{"formula": "monoclinic Cs₂GeH₄", "sg": "P2₁/m", "xc": "r2SCAN+rVV10", "mean atomic volume [Å³ per atom]": 28.0}
{"formula": "HfSe5", "sg": "Cmcm", "xc": "r2SCAN+rVV10", "L*": 74, "CIE 1976 a* coordinate": 0.00, "CIELAB b*": 7, "chroma in the CIE L*a*b* colour space": 7}
{"formula": "cubic AcB₁₂Sr", "sg": "Fm3̄m", "xc": "r²SCAN", "mean Sr Bader volume [Å3]": 16.7, "mean Ac Bader volume [Å3]": 21.7, "mean B Bader volume [Å3]": 9.1}
{"formula": "rhombohedral Al₆Gd₂PtSi₄", "sg": "R3̄m", "xc": "r²SCAN", "shear modulus [GPa]": 53.5, "Young's modulus [GPa]": 134, "Poisson ratio (ν)": 0.25, "calculated density [g cm⁻³]": 5.10, "bulk modulus [GPa]": 90.2, "universal elastic anisotropy (AU)": 0.23}
{"formula": "orthorhombic AgBPd₃", "sg": "Amm2", "xc": "r²SCAN", "C11 [GPa]": 195, "C12 [GPa]": 117, "C13 [GPa]": 140, "C22 [GPa]": 231, "C23 [GPa]": 124, "C33 [GPa]": 179}
{"formula": "orthorhombic RhRuZnZr", "sg": "Pmmm", "xc": "r²SCAN", "mean atomic volume [Å³ per atom]": 15.2}
{"formula": "monoclinic C₉H₇N₃O", "sg": "C2/c", "xc": "r2SCAN+rVV10", "hull distance [meV/atom]": 250, "cohesive energy of the solid [eV per atom]": 5.20, "calculated density [g cm⁻³]": 1.52}
{"formula": "monoclinic F₆NiSn", "sg": "C2/m", "xc": "r2SCAN+U", "net magnetization [Bohr magnetons per atom]": 0.00}
{"formula": "xenotime O₄PTm", "xc": "r²SCAN", "energy offset between the first and second valence bands [eV]": 0.07}
{"formula": "tetragonal AsAu", "sg": "P4₂/mmc", "xc": "r²SCAN", "Au-5d N(EF) per eV per Au atom": 0.069, "As-4s N(EF) per eV per As atom": 0.037, "As-4p N(EF) per eV per As atom": 0.20}
{"formula": "monoclinic C₇H₄Ag₂O₆S", "sg": "C2/c", "xc": "r2SCAN + spin-orbit coupling", "valence-band spin-splitting energy [meV]": 0.00, "coefficient α of the SOC-induced valence-band spin splitting [eV Å]": 0.00, "CB spin splitting [meV]": 0.00, "spin-splitting parameter α of the conduction band [eV Å]": 0.00}
{"formula": "rhombohedral AlNb₂Zn₃", "sg": "R3̄m", "xc": "r²SCAN", "unscreened Drude plasma energy [eV]": 3.41, "lowest bulk plasmon energy [eV]": 17.39, "total solar absorptance of an opaque surface [%]": 46, "VLT (10 nm film) [%]": 23, "width of the photon-energy range with hyperbolic dispersion [eV]": 0.00, "mean imaginary part of the interband dielectric function from 800 to 2500 nm": 33}